crystal & symmetry & case & functional & remark & result \\
\hline
rhombohedral AlInN$_5$Sc$_3$ & R3m, No. 160 & (0001)-plane biaxial strain: +1% & DFT (PBEsol) & - & CBM effective mass 0.38 mₑ \\
trigonal ordered CdSe$_{0.5}$Te$_{0.5}$ & P3m1, No. 156 & ε_[1$\bar{1}$00] = -3%, uniaxial & hybrid DFT (HSE06) & - & calculated energy gap 0.68 eV \\
monoclinic CoPd$_3$Si$_4$ & Pm, No. 6 & with the lattice vectors of CoNi$_3$Si$_4$ & optB88-vdW & - & N(E) within ~0.2 eV of E$_F$ 0.230 states/eV per atom \\
Cd2SSe & P3m1 & +2% uniaxial strain along [0001] & PBE+D3(BJ) & - & volume per atom 26.8 Å^3/atom \\
trigonal CuInPd & P3m1, No. 156 & with the lattice vectors of AgCuIn & DFT (PBE) & - & N(E) within ~0.2 eV of E$_F$ 0.403 states/eV per atom; mean carrier speed at the Fermi energy 7.896 10⁵ m/s \\
tetragonal BaO$_6$PbSn$_2$ & I4mm, No. 107 & - & LDA+U & - & CBM effective mass 0.20 mₑ \\
tetragonal HfMg$_2$O$_6$Sn & P4/mmm, No. 123 & - & DFT (r2SCAN) & doubtful: it includes the strain energy of another functional's geometry & heat of formation -2.32 eV per atom \\
NbF5 & I4/m & - & PET-OMat-S+D3(BJ) (machine-learned potential) & - & single-crystal elastic constant C44 10.18 GPa; Poisson's ratio from the Hill-averaged bulk and shear moduli 0.218 \\
NbS$_5$SeW$_2$ & - & 2D sheet & GFN1-xTB (tight binding) & - & N(E) within ~0.2 eV of E$_F$ 0.630 states/eV per atom \\
cubic Co$_3$Fe & Pm$\bar{3}$m, No. 221 & - & DFT (PBEsol) & - & volume per atom 10.6 Å^3/atom \\
trigonal Mo$_2$SSe$_2$Te & P3m1, No. 156 & ε_[0001] = -1.5%, uniaxial & GW (G₀W₀@PBE) & - & calculated energy gap 0.76 eV \\
MgCdO2 & P4/nmm & - & GW (G₀W₀@PBEsol) & - & calculated direct gap E$_g$,dir 2.544 eV \\